First-principles data

Compound  Symmetry  Method  Lowest Γ-point phonon frequency excluding acoustic modes (imaginary reported as negative) [cm-1]
Ge2TeSe6  P-31m  rev-vdW-DF2  51.84